{"formula": "gaseous HCOOH", "xc": "PBE0-D3(BJ)", "smallest C-O internuclear separation [Å]": 1.190, "maximum carbon–oxygen bond distance [Å]": 1.33, "d_C-H [Å]": 1.10, "d_O-H [Å]": 0.97}
{"formula": "gaseous O2CH⁺", "case": "singlet, rearranged, cation of: the neutral radical of the formato ligand", "xc": "ωB97X-D3(BJ)", "minimum interatomic separation between C and O [Å]": 1.121, "C–H separation [Å]": 1.913}
{"formula": "gaseous C2F5CH2OH⁻", "case": "doublet, in loosely held pieces, anion of: 2,2,3,3,3-pentafluoro-1-propanol", "xc": "ωB97X-D3(BJ)", "minimum interatomic separation between C and O [Å]": 1.379, "minimum interatomic separation between O and H [Å]": 1.179, "minimum interatomic separation between C and H [Å]": 1.107, "shortest C-C distance [Å]": 1.497, "minimum interatomic separation between C and F [Å]": 1.339}